Calculated properties

Task: estimate the r2SCAN+rVV10 with HSE06 band edges result for Ibam Ba2ZnAs2(010) on Fm-3m MgO(100).
Answer: valence band offset ΔE_v (positive if lower in MgO) 3.36 eV and conduction band offset ΔE_c (positive if lower in MgO) -2.21 eV